First-principles data

formula & symmetry & system & functional & remark & result \\
\hline
loss of one F atom from adsorbed BF₂ to the Mo(321) surface, leaving BF* and F*, at a boron precoverage of 23.4 atoms per nm² & - & 1.11 nm² of surface per periodic cell & harmonic transition-state theory on RPBE//rev-vdW-DF2 & the layer has a lower arrangement that the search missed; the barrier may be too high, as the path starts above the reactants' lowest state; the surface itself rearranges; the layer rearranges into a lower form than its reference & log10 of the rate constant of the forward reaction in s⁻¹ at 200 °C 1.6; log10 of the rate constant of the forward reaction in s⁻¹ at 300 °C 3.5; log10 of the rate constant of the forward reaction in s⁻¹ at 400 °C 4.8 \\
gas-phase reaction Ga(dmap)3 + H2O → Ga(OH)(dmap)2 + Hdmap & - & dmap: 1-dimethylamino-2-propoxo & ωB97M-V//PBE0-D3(BJ) & not checked against measurements & ΔrH(298 K) 1.7 kJ mol⁻¹; reaction Gibbs free energy at 298 K and 1 bar -16 kJ mol⁻¹; reaction Gibbs free energy at 500 K and 1 bar -30 kJ mol⁻¹; reaction Gibbs free energy at 700 K and 1 bar -44 kJ mol⁻¹ \\
uncovered (111) face of iridium & - & surface Ir atom (bonded to 9 Ir, and to N and Ti of the adsorbate; 0.2 Å above the adsorbate-free surface's top heavy atom) beside intact adsorbed Ti(NMe2)4, coverage 0.98 × 10¹⁴ cm⁻² & r2SCAN+rVV10 & - & smallest bonded Ir–Ir distance 2.70 angstrom; Ir-Ir bond length (max) 2.84 angstrom; length of the Ir-N bond to the adsorbed species 2.16 angstrom; length of the Ir-Ti bond to the adsorbed species 2.74 angstrom \\
ZnInGaO4 & R3m & vacancy on O's site, ordered model, (3 Ga + 1 Zn)-coordinated O site, charge +2, no free-carrier scattering, 1e20 defects/cm³, 300 K, relaxation-time approximation & r2SCAN + T-matrix and Boltzmann transport & this method missed its lab check on dopants that give free carriers; the defect's scattering is probably a little low; the change in the bonds probably reaches beyond the atoms calculated; the real, disordered material conducts heat much less well; a lower structure may have been missed; this charge state may not be the stable one & phonon frequency f_50 at 50% of the accumulated κ_ph 1.4 THz; phonon MFP Λ at κ_cum/κ_L = 50% 230 nm \\
gas-phase reaction SbH2(tBu) → SbH2 + tBu & - & - & PBE0-D3(BJ) & - & BDE_298 193.1 kJ mol⁻¹; ΔrS(298 K, 1 bar) 181 J/(mol K) \\
c-silicon & - & oxygen substitutional (O(Si)), charge state -1, 1 unpaired electron, off-center O, resembling a vacancy-interstitial pair, phonon-carrier scattering neglected, defect concentration 1×10²⁰ cm⁻³ & HSE06 (partly with r2SCAN force constants) + T-matrix and Boltzmann transport & the same calculation in r2SCAN missed its lab check on dopants that give free carriers; leaves out scattering by the defect's spin or reorientation; from a small supercell, whose images affect the defect strongly & mean defect-induced phonon scattering rate at 1 THz 0.39 ns⁻¹; mean defect-induced phonon scattering rate at 1.5 THz 2.5 ns⁻¹; mean defect-induced phonon scattering rate at 2 THz 13 ns⁻¹; mean defect-induced phonon scattering rate at 3 THz 260 ns⁻¹; mean defect-induced phonon scattering rate at 4 THz 150 ns⁻¹; mean defect-induced phonon scattering rate at 6 THz 150 ns⁻¹ \\
electron attachment to an isolated GeCl(NH₂)₂ molecule with dissociation into neutral GeCl(NH₂) and the NH₂⁻ anion & - & - & B2GP-PLYP-D3(BJ)//ωB97X-D3(BJ) & not checked against measurements & 0 K thermochemical threshold energy 0.78 eV \\
one Pt atom adsorbed on free-standing monolayer h-BN perforated by a six-atom (one-ring) hole & - & as adsorbed, periodic sheet model with 66 atoms & r2SCAN+rVV10 & - & energy of the highest occupied state referenced to the atom-side vacuum level -5.09 eV; LUMO energy relative to the vacuum level on the atom's side -2.97 eV \\
product complex of the gas-phase protolysis Ir(MeCp)(chd) + CH3OH → Ir(CH3O)(chd) + MeCpH & - & singlet; MeCpH: 1-methylcyclopentadiene, chd: 1,3-cyclohexadiene & PBE0-D3(BJ)//ωB97X-D3(BJ) & not checked against measurements & enthalpy change from the free reactants at 298 K 80.8 kJ mol⁻¹ \\
an isolated pair of neutral F and La atoms & - & lowest electronic state found, head-on collision, by centre-of-mass energy & scalar-relativistic CCSD(T) & not checked against measurements & apsis of the collision at 1000 eV 0.4922 angstrom \\
RuAl & Pm-3m & Sn migration by the vacancy mechanism, on Al's site, paired with a vacancy of Al & DFT-r2SCAN & a structure wasn't relaxed in its final electronic state & Bader charge on Sn at the saddle point 0.75 e; transition-state tin magnetic moment 0.0 μ_B; relaxation volume at the saddle point 8.4 Å^3; shortest Sn–Ru separation in the transition-state geometry 2.45 angstrom \\
HfO₂ in the antipolar Pbca structure, dual-substituted on the cation sublattice with 12.5% Sc and 12.5% Ta & - & unstressed, disorder represented by a single Hf₂₄Sc₄Ta₄O₆₄ quasirandom cell & HSE06 on r2SCAN+rVV10 geometries & not checked against measurements & energy difference from the polar Pca2_1 phase, E − E(Pca2_1) -12.0 meV per formula unit \\
Ru₂BaGe₂ & Fddd & r²SCAN geometry, a < b < c setting & HSE06 + Boltzmann transport with a constant mean free path & not checked against measurements & transverse orbital magnetoresistance Δρ/ρ at Bλ = 100 T nm (averaged over three axes) 3.5 %; transverse orbital magnetoresistance Δρ/ρ at Bλ = 1000 T nm (averaged over three axes) 110 %; longitudinal orbital magnetoresistance Δρ/ρ at Bℓ = 100 T nm, averaged over three axes 1.8 %; longitudinal orbital magnetoresistance Δρ/ρ at Bℓ = 1000 T nm, averaged over three axes 34 % \\
Sn-doped t-HfO₂ (P42/nmc) with 6.25% cation substitution and 1.56% of O sites vacant, the vacancies left uncompensated & - & unstressed, disorder represented by a single Hf₃₀Sn₂O₆₃ quasirandom cell & DFT (LDA) & not checked against measurements; the tetragonal cell is distorted, and is tetragonal only on average & orientationally averaged ε_∞ 5.26 \\
gas-phase reaction SnPhCl3 → SnCl3 + Ph & - & - & a collision-limit estimate on PBE0-D3(BJ) & not checked against measurements & maximum possible log10 k∞ at 200 °C, k∞ in s⁻¹ -14.6; maximum possible log10 k∞ at 300 °C, k∞ in s⁻¹ -8.7; maximum possible log10 k∞ at 400 °C, k∞ in s⁻¹ -4.5 \\
O-vacancy complex with 2 N in place of 2 neighboring O, near the interface between amorphous Al₂O₃ and the amorphous InGaZnO₄ beneath it & - & d_int = 0.4 Å (in a-Al₂O₃, from interface #2) & TASK & one site in one model; a metastable level in HSE06; the defect moves or rebonds away from this site; includes a wider rearrangement of the stack; an unsure charge correction; the same calculation in HSE06 missed its lab check & +2/+1 CTL referenced to the VBM of amorphous InGaZnO₄ 2.01 eV \\
NiAl & Pm-3m & free-standing 0.72 nm thick (100) film, 5 atomic layers, both faces Al-terminated, with 6.1 H atoms/nm² adsorbed in an ordered layer on the top face & PBEsol on rescaled r2SCAN geometries & this method missed its lab check on elements' work functions & work function Φ averaged over both faces 4.43 eV \\
single N₂ molecule on suspended graphene with one H-terminated nanopore (ten atoms of two adjacent rings missing, one H on each of 8 rim atoms) & - & - & r2SCAN+rVV10 & r2SCAN+rVV10 missed its lab check on the few such cases measured & permeation transition-state energy relative to the gas phase 0.237 eV; energy of the physisorbed state relative to the separated adsorbate and surface -0.125 eV; E_a for membrane permeation (from the physisorbed state) 0.36 eV \\
CH(a) → C(a) + H(a) step on a CoSi₂(111) slab with Si termination & - & - & optB88-vdW//rev-vdW-DF2 & not checked against measurements; the surface itself rearranges & ΔE_rxn (species adsorbed separately) 0.56 eV \\
an interstitial N2 molecule in amorphous In2O3 & - & mean over sites beside voids, Fermi level at the conduction band minimum, against N2 gas & HSE06 (relaxed in HSE06) & a learned potential made the glass; not checked against measurements; without dispersion & formation energy in charge state 0 1.46 eV \\
gaseous [MnI2]2 & - & - & PBE0-D3(BJ) & a ground state's spin is unsure & dipole moment of the molecule, μ 0.00 D; energy of the highest-lying occupied molecular orbital -7.33 eV; computed frontier orbital energy gap 4.84 eV; zero-point correction 8.6 kJ mol⁻¹; standard absolute molar entropy, 298 K 482 J/(mol K); harmonic wavenumber of the most intense infrared absorption 278 cm-1 \\
copper & Fm-3m & solute element Ag at the (111)-oriented free surface, unreconstructed stepped (332) slab, type-B close-packed step edge with a triangular microfacet, terraces 11.7 Å across, 7.6 Å of step per Ag impurity, with Ag on an outermost-layer Cu site at the centre of the terrace taken as zero & RPBE on rescaled PBEsol geometries & not checked against measurements & substitutional site energy at a step-edge Cu position -0.18 eV; substitutional site energy at a surface-layer Cu position at the step bottom 0.27 eV; relative energy of the step-bound adatom configuration (additional Cu atom taken at the bulk energy per atom) -0.08 eV; E_site (solute adatom on the terrace, μ_Cu = E_bulk per atom) 0.25 eV \\
amorphous mixed oxide of indium, gallium and zinc in the atomic proportions 1:2:1 & - & O atom (bonded to 1 In and 2 Ga; 2.87 Å from the defect) at an O vacancy holding one H (charge -1; as H on metal; the missing O was bonded to 1 In and 2 Ga; nearest metals In at 1.6 Å, Ga at 1.7 Å, Ga at 2.0 Å, Zn at 3.4 Å and In at 3.8 Å) & LAK on r2SCAN geometries & such values missed their lab check; a learned potential made the glass; metals trap two of the electrons, and in HSE06 such forms are almost never as stable as charge +1 & ¹⁷O quadrupole coupling C_Q (eQV_zz/h) 5.24 MHz \\
amorphous HfO2 with 6.7 OH per nm² & - & MoCl5 adsorbed on a full inhibitor layer of ethanol (bound by EtOH + OH* → C2H5O* + H2O; 5.9 per nm²), less one molecule per cell,, 1.19 nm² cell, gas at 10 Pa & transition-state theory on rev-vdW-DF2//r2SCAN+rVV10 & not checked against measurements; its electronic state is in doubt; one patch of a glass that a learned potential made; the adsorbed precursor has a lower state, perhaps behind a barrier; with estimated vibrations & log10 of the equilibrium fractional coverage of the molecular (non-dissociated) precursor state at 400 °C, ignoring its reactions -8.9 \\